First-principles data

We ran LDA on Cd on the Sc site (Cd$_\text{Sc}$) (12-fold site) in As2 B1 Sc1 (space group Cm) (1 in 9) and found that its electronic density of states near the Fermi level (within about 0.4 eV) is 0.290 states/eV per atom. When C15 SrPd$_{2}$ is calculated with PBE, the electronic density of states near the Fermi level (within about 0.4 eV) is 0.454 states/eV per atom. We ran r²SCAN on B on the C site (B$_\text{C}$) (site 2 of 6) in C6 Mo3 Nb1 W2 (space group P3m1) (5.56% B) and found that its electronic density of states near the Fermi level (within about 0.4 eV) is 0.313 states/eV per atom. When Cr substituting for Fe (site 2 of 3) in Fe3Co10Ni (space group P3m1) (16.7% Cr) is calculated with PBEsol, the electronic density of states near the Fermi level (within about 0.4 eV) is 1.198 states/eV per atom, the spin polarization ratio near the Fermi energy is -28.96 %, the cell spin magnetic moment is 41.34 μ_B and the maximum local spin moment is 2.147 μ_B.